First-principles data

Nb₂VCN₂ [P6̄m2], constrained to the TaNb₂CN₂ lattice | DFT (PBEsol) | electronic DOS in a window of about ±0.2 eV centered on the Fermi energy 0.470 states/eV per atom | Drude ħω_p (rms average over x, y and z) 3.530 eV | unscreened plasma energy in the basal plane 4.202 eV | ⟨ρλ⟩ (orientational average) 15.45 10⁻¹⁶ Ω m² | ab-plane ρ × λ 10.94 10⁻¹⁶ Ω m² | ρ × λ parallel to the c axis 88.39 10⁻¹⁶ Ω m²